monoclinic Ca₅N₅Pa (C2/m) | r2SCAN shifted to the HSE06 gap | refractive index at long wavelengths: 2.55 | electronic permittivity: 6.50 | refractive index at 589 nm: 2.63 | birefringence at long wavelengths: 0.154 | birefringence at 589 nm: 0.413 | onset of direct absorption at 1 per μm: 1.24 eV
AgCmTe2 (P-421m) | r2SCAN+rVV10 | hole mass (in the ab plane): 0.57 m_e | hole mass (along c): 0.40 m_e
orthorhombic AlCsH₄ | r2SCAN | energy above hull: 0.0 meV/atom | cohesive energy: 2.57 eV/atom | density: 2.30 g/cm³
monoclinic ordered ZrTe₀.₅S₁.₅ (C2/m) | r2SCAN+rVV10 | bulk modulus: 29 GPa
orthorhombic ordered Hg₀.₅Zn₀.₅Se (Pmn2₁) | r2SCAN+rVV10 | distance to the next valence band: 0.05 eV
Sc6SiBi2 (P-62m) | r2SCAN | wavelength (dip in reflectance): 530 nm | reflectance (dip in reflectance): 38 %
monoclinic Rb₂SSe₂Si (C2/m) | r2SCAN+rVV10 | volume: 32 Å³ per atom
monoclinic Au₈Ga₂Sn (C2/m) | r2SCAN | plasma frequency: 5.90 eV | rms Fermi velocity: 9.18 ×10⁵ m/s | resistivity times mean free path: 13.5 ×10⁻¹⁶ Ω m² | lowest plasma frequency: 5.59 eV | highest plasma frequency: 6.06 eV | resistivity times mean free path along best axis: 12.6 ×10⁻¹⁶ Ω m²
tetragonal Fe₂PtTi (P4/mmm) | r2SCAN | sizes of spin moments (with spin-orbit coupling, Ti): 0.91 μB | sizes of spin moments (with spin-orbit coupling, Fe): 2.60 μB | net spin moment (with spin-orbit coupling): 3.85 μB per formula unit
tetragonal Al₁₆Fe₃Sc₄ (P4/mmm) | r2SCAN | mean Bader charge (Sc): 1.37 e | mean Bader charge (Fe): -3.53 e | mean Bader charge (Al): 0.32 e
Ca3Ta3WN8 (R-3m) | r2SCAN | mean Bader charge (Ca): 1.43 e | mean Bader charge (Ta): 2.43 e | mean Bader charge (W): 2.24 e | mean Bader charge (N): -1.72 e
trigonal B₄Pt₆Sr (P3̄m1) | r2SCAN | electrons per atom (filled shells, Pt 5d): 8.9 | band centre from the Fermi level (filled shells, Pt 5d): -3.52 eV | electrons per atom (filled shells, B 2p): 2.6 | band centre from the Fermi level (filled shells, B 2p): -4.81 eV
tetragonal BaO₇Sn₂Zn₂ (I4/mmm) | r2SCAN | shear modulus: 76.8 GPa | Young's modulus: 199 GPa | Poisson ratio: 0.30 | density: 6.87 g/cm³ | hydrostatic bulk modulus: 162 GPa | universal anisotropy index: 0.15
Mn3CoP2 (Pmc21) | r2SCAN | volume: 12 Å³ per atom
monoclinic Ag₂CuO₆Se₂ (C2/m) | r2SCAN+rVV10 | shear modulus: 13.2 GPa | Young's modulus: 35.9 GPa | Poisson ratio: 0.36 | density: 5.47 g/cm³ | hydrostatic bulk modulus: 32.1 GPa | universal anisotropy index: 9.6
V14MoRu (P4/mmm) | r2SCAN | resistivity times mean free path along worst axis: 5.38 ×10⁻¹⁶ Ω m² | spin polarisation of current: -3 %
triclinic Br₈Tl₅Y (P1) | r2SCAN+rVV10 | nearest neighbours (Y–Br): 2.82 Å | nearest neighbours (Tl–Br): 3.11 Å
monoclinic CdPuRbS₃ (P2₁/m) | r2SCAN+rVV10 | electrons per atom (filled shells, Rb 4p): 6.0 | band centre from the valence band top (filled shells, Rb 4p): -11.57 eV | electrons per atom (filled shells, Cd 4d): 10 | band centre from the valence band top (filled shells, Cd 4d): -9.46 eV | electrons per atom (filled shells, Pu 6d): 2.1 | electrons per atom (filled shells, Pu 5f): 5.3
orthorhombic PPbS₄Tl (Pnma) | r2SCAN+rVV10 | calculated least direct gap: 2.27 eV | calculated band gap with spin-orbit coupling: 2.06 eV
LiIn(CN2)2 (Pbcn) | r2SCAN | mean Bader charge (Li): 0.92 e | mean Bader charge (In): 1.90 e | mean Bader charge (C): 1.79 e | mean Bader charge (N): -1.60 e
monoclinic Mo₃Ta₄Ti₄ (C2/m) | r2SCAN | permittivity at 633 nm (ε1): -1.9 | permittivity at 633 nm (ε2): 24
orthorhombic AgRh₅Y₆ (Immm) | r2SCAN | nearest neighbours (Y–Rh): 2.94 Å | nearest neighbours (Y–Ag): 3.02 Å
Ba4FeNbO8 (P21/c) | r2SCAN+U | volume: 17 Å³ per atom
monoclinic Sn₅SrTe₆ (C2/m) | r2SCAN + SOC | valence spin splitting: 0.00 meV | valence spin splitting coefficient α: 0.00 eV Å | conduction spin splitting: 0.00 meV | conduction spin splitting coefficient α: 0.00 eV Å